DFT results

HSE gives Mg3Zn2Sn(110) (space group P4/mmm, #123) (film thickness 9.4 Å) (remark: doubtful: it includes the strain energy of another functional's geometry) a surface formation energy of 0.6 J/m^2.
HSE predicts that MoPt2Se4STe (space group P1, #1) (remark: doubtful: it includes the strain energy of another functional's geometry) has an energy relative to the composition-weighted average of MoPt2Se5Te and MoPt2S5Te in their Cm forms of 1.176 meV per atom.
LDA predicts that a substitutional Si impurity at the Al site (9-fold site) in La3NiAl5 (space group P31m, #157) (substituted fraction x = 1/15) has a DOS within ~0.4 eV of EF of 0.634 states/eV per atom.
r²SCAN+SOC predicts that Ta2W(001) (space group I4/mmm, #139) (film thickness 9.8 Å) has a work function of 3.9 eV.
GGA-PBEsol predicts that the neutral Cd vacancy (site 1 of 6) in Cd6STe5 (space group P3m1, #156) (36-atom simulation cell, with respect to the elemental phases) has a defect formation enthalpy ΔHf of 2.7 eV.
HSE gives SrCu3 (space group R-3m, #166) a calculated energy gap of 0.0 eV.
GGA-PBEsol gives a substitutional Sn impurity at the Ga site (next to 3 As and 1 P) in Ga3AlPAs3 (space group Pmm2, #25) (substituted fraction x = 1/12) a calculated maximum gap around the Fermi energy of 0.761 eV and a calculated HOMO-LUMO energy gap ΔEHL of 0.000 eV.
GGA-PBEsol predicts that Sc2AlP3 (space group C222) has a mh* (harmonic average over directions) of 1.698 mₑ.
r²SCAN gives a substitutional Hf impurity at the Sn site in rocksalt SnSe (dopant: Hf, 3.7%) a maximum local spin moment of 0.003 μ_B.
r²SCAN-L predicts that a substitutional Co impurity at the Pt site in NbPtSi (space group Pnma, #62) (dopant: Co, 25%) has a DOS within ~0.4 eV of EF of 0.565 states/eV per atom.
SevenNet-0 (machine-learned potential) predicts that Y3MnAl3Si2 (space group P-62m, #189) has a cell volume per atom of 19 A^3/atom.
MS1 gives AgPb2ClBr4(100) (space group C2/m, #12) (film thickness 11.9 Å) a conduction band minimum below the vacuum level of 4.2 eV.